amorphous Si3N4 with 4.3 F and 4.3 NH per nm², surface Si atom (bonded to 3 N, and to F of the adsorbate; 2.1 Å below the adsorbate-free surface's top heavy atom) beside reacted WF6 (split into F5W (on N) and F (on Si)), coverage 0.86 per nm² by r2SCAN on r2SCAN+rVV10 geometries (remark: one small patch, and a learned potential made the glass; the surface is metastable, as it has a lower form; other products may be lower) -> ground-state partial charge on Si from Bader analysis 3.13 e, Bader charge on Si in the core-hole state, including the charge of the hole 3.19 e
bare Si0.5Ge0.5(100), with buckled dimers (p(2×2)), surface Si atom (bonded to Si and 2 Ge, and to C of the adsorbate; 0.5 Å below the adsorbate-free surface's top heavy atom) beside intact adsorbed C2H4, coverage 0.82 per nm² by r2SCAN on r2SCAN+rVV10 geometries (remark: one random arrangement of the alloy) -> ground-state partial charge on Si from Bader analysis 0.76 e, Bader charge on Si in the core-hole state, including the charge of the hole -0.36 e